When CaPt3Si2 (space group C2/m) is calculated with DFT-r2SCAN, the V/N is 17.4 Å³ per atom.
When niobium rhenium oxide (NbReO6) (space group R3, #146) is calculated with DFT-r2SCAN, the enthalpy of formation is -2.17 eV per atom.
When wolframite-type MgWO4 (space group P2/c) is calculated with DD-r2SCANH with spin-orbit coupling, the difference between the lowest direct and fundamental band gaps (E_dir − E_g) in DD-r2SCANH is 0.07 eV.
We ran DFT-r2SCAN on tantalum molybdenum sulfide (TaMoS) (space group P4/nmm, #129) and found that its enthalpy of formation is -0.56 eV per atom.